| Compound | Space group | Theory | Remark | Result |
|---|---|---|---|---|
| tetragonal MnF₂ (100) with a cubic GaAs (110) overlayer | - | r2SCAN+rVV10 with HSE06 band edges | - | valence offset (film less substrate) 2.16 eV; conduction offset (film less substrate) -1.35 eV |
| 2D heterostructure SnS₂/Bi₂Te₃ | - | r2SCAN+rVV10 | - | binding energy 13.2 meV/Å²; spacing 3.42 Å; interface dipole 0.128 eV |
| Fm-3m Pt(100) on Fdd2 Y3Ge5(011), fit 2 | - | r2SCAN+rVV10 | - | work of separation 4.15 J/m²; shortest distance across 2.40 Å; contact potential 1.38 eV |
| F-43m CdS(100) on C2/c V2Se9(110) | - | r2SCAN+rVV10 | - | work of separation 0.570 J/m²; shortest distance across 2.28 Å; interface dipole 0.488 eV |
| trigonal CaO₂H₂ (0001)/rhombohedral In₆WO₁₂ (0001) | - | r2SCAN+rVV10 | - | work of separation 0.415 J/m²; shortest distance across 1.74 Å; interface dipole -1.61 eV |
| PbY2SnTa2O12 | P2/c | DD-RSH-CAM with spin-orbit coupling | - | calculated band gap 3.6 eV |
| cubic Ar (110)/rhombohedral CaSnF₆ (11-20), fit 2 | - | r2SCAN+rVV10 | - | work of separation 0.138 J/m²; shortest distance across 3.02 Å; interface dipole -0.149 eV |
| tetragonal In (101)/trigonal MgI₂ (0001) | - | r2SCAN+rVV10 with HSE06 band edges | this method failed a lab check: a barrier's change between two metals on one substrate | electron barrier 1.11 eV; hole barrier 3.03 eV |
| cubic TiN (100)/hexagonal Li₃As (0001) | - | r2SCAN+rVV10 | this method failed a lab check: work of separation | work of separation 0.839 J/m² |
| Os on a ZnS (001) substrate | - | r2SCAN with HSE06 band edges | this method failed a lab check: a barrier's change between two contacts on one III–V crystal; this method failed a lab check: a barrier's change between two nitrides or other such compounds on Si or Ge | electron barrier 1.18 eV; hole barrier 2.18 eV |
| CdZn4Si2O8(O2) | C2221 | DFT-r2SCAN | - | volume 13 Å³ per atom |
| orthorhombic As1 Cd2 F2 Sb1 Sr2 | Pmma | derived from HSE06 and from an estimate of the branch point (r2SCAN+rVV10) | - | shifted height of the branch point above the valence-band top -0.17 eV |